{"compound": "Sr₂ZnHfS₅", "space_group": "Cmc2₁, no. 36", "system": "(130) surface, outermost layer S, subsurface S and S", "method": "r2SCAN", "perpendicular relaxation of the outermost sulfur atoms away from the slab's central plane [angstrom]": -0.30}